First-principles data

| Formula | Symmetry | System | Method | Remark | Result |
|---|---|---|---|---|---|
| rhombohedral Ba3O9Sc4 | R-3, rhombohedral | +1.5% equibiaxial strain in (11-20) | r²SCAN | - | strain normal to the (11-20) plane -0.846 % |
| hexagonal AlAsN2Ti4 | P-6m2, hexagonal | - | r²SCAN | - | resistivity from phonons at 300 K (in the basal plane) 35.83 μΩ cm; resistivity from phonons at 300 K (along c) 45.75 μΩ cm; electron-phonon coupling constant λ 0.362; electrons' mean free path at 300 K 6.442 nm |
| Mg4SSeTe2 | R3m | - | r²SCAN | - | hole mass (harmonic mean over directions) 0.544 m_e |
| L12 FePd3 | Pm-3m, cubic | +1.5% equibiaxial strain in (110) | SevenNet-l3i5 (machine-learned potential) | - | volume 15.1 Å³/atom |
| monoclinic ordered K0.5Na0.5TlI2 | P2/m, monoclinic | +3% [100] uniaxial strain, lateral dimensions fixed | evGW@r2SCAN | - | calculated smallest direct gap 4.903 eV |
| tetragonal GeHg2Te4 | I-4, tetragonal | +3.38% [001]/[100] shear strain | HSE | without LO-TO splitting | highest zone-center phonon 238 cm-1 |
| ScGaAl2N4 | Cm | -1% uniaxial strain along [001] | GGA-PBEsol | - | energy relative to the unstrained cell 0.791 meV/atom; uniaxial stress, positive in tension -2.028 GPa |
| tetragonal Al4CuIr2Ru | P4mm, tetragonal | - | r2SCAN+D3(BJ) | - | calculated band gap 0.00 eV |